Within DFT-r2SCAN, Pd$_{3}$Au$_{2}$Ge [Cmmm] is found to have a density of states at the Fermi level with spin-orbit coupling of 0.35 per eV per atom. Within DFT-r2SCAN, Y$_{6}$Se$_{3}$S$_{2}$ [C2/m] is found to have an absorption cross section per unit volume of a small sphere in water from 400 to 700 nm of 40 μm²/μm³ and an absorption cross section per unit volume of a small sphere in water from 700 to 1350 nm of 6.5 μm²/μm³. PdTeO$_{4}$ [Pbcn] was studied in DFT-r2SCAN, where its n-type DOS effective mass equals 0.93 m0, its conduction-band effective DOS at 300 K equals 2.2e+19 per cm³, its energy difference from the first conduction band to the next with the same spin equals 0.58 eV, its hole eff. mass equals 2.7 m0, its valence-band density-of-states effective mass equals 8.1 m0 and its effective valence band density of states (300 K) equals 5.8e+20 per cm³. Within r2SCAN+rVV10, Ag2Pb3Br8 [C2/m] is found to have a 4d orbital population per Ag atom (occupied states) of 9.9, an occupied Ag 4d band center relative to the valence band maximum of -2.22 eV, a 6s orbital population per Pb atom (occupied states) of 2.0, an occupied Pb 6s band center relative to the valence band maximum of -6.60 eV, a 6p orbital population per Pb atom (occupied states) of 1.4 and a 4p orbital population per Br atom (occupied states) of 5.4.